Computed values

## Si3C2Ge (space group I-4m2)
PET-MAD-S 1.6 (machine-learned potential) results
bulk modulus: 146 GPa

## ScLa3N (space group Pm-3m, no. 221)
MACE-MPA-0 (machine-learned potential) results
bulk modulus: 49 GPa

## ordered ZnSe0.5Te0.5 (space group P-4m2, no. 115)
DFT (PBE) results
bulk modulus: 50 GPa

## stishovite (silicon dioxide), at p = 5 GPa
rigid-ion Morse (force field) results
bulk modulus: 325 GPa
expt.: SiO2 (stishovite (rutile), P42/mnm) at ambient pressure: bulk modulus 300 GPa (piston displacement)